{"compound": "Cs2KTlCl6", "space_group": "No. 225", "method": "r2SCAN+rVV10 shifted to the HSE06 gap", "long-wavelength limit of the optical refractive index n∞": 1.70, "high-frequency relative permittivity": 2.91, "index of refraction at 589 nm": 1.74, "Abbe number Vd": 28, "energy at which direct absorption first reaches 1 per micrometre [eV]": 4.08, "theoretical optical absorption onset relative to Eg [eV]": 0.32}
{"compound": "NbSe2ICl", "space_group": "No. 2", "method": "r2SCAN+rVV10", "effective electron mass along a direction 19° from [010] [m_0]": 0.60, "electron effective mass at 5° from the normal to the bc plane [m_0]": 2.6, "electron effective mass me* at 4° from c [m_0]": 4.5}
{"compound": "C30H35N3O4", "space_group": "P1", "method": "r2SCAN+rVV10", "convex hull distance ΔE_hull [meV/atom]": 176, "cohesive energy [eV/atom]": 4.85, "mass density [g/cm^3]": 1.37}
{"compound": "ZnNb4Te8", "space_group": "No. 216", "method": "r2SCAN+rVV10", "occupation n_5p per Te atom": 4.3, "band center ε_5p − E_VBM of occupied Te states [eV]": -2.79}